| Formula | Symmetry | System | Method | Strain energy [meV/atom] | Average of the two in-plane principal stresses (tension taken as positive) [GPa] |
|---|---|---|---|---|---|
| MgZnTe2 | I-42d, tetragonal | -0.5% biaxial strain in the (110) plane | GGA-PBEsol | 0.330 | -0.345 |